First-principles data

transition-state theory on r2SCAN-D4//PBE0-D3(BJ) run on gas-phase reaction InH2(NEtMe) → InH3 + MeN=CHMe (remark: not checked against measurements) finished: log10 k∞ (s⁻¹) at 200 °C = 0.3, log10 k∞ (s⁻¹) at 300 °C = 2.6, log10 k∞ (s⁻¹) at 400 °C = 4.2